First-principles data

formula & case & method & remark & stable charge q between the valence and conduction band edges of a-Si₃N₄ [e] \\
\hline
a regular Si atom (as a self-trapping site) near the interface of SiO2 on Si3N4 & 0.8 Å into the amorphous SiO2 from interface 2, at a site bonded to 1 N + 3 O & r²SCAN & one site in one model; shallow levels aren't counted & 0.00 \\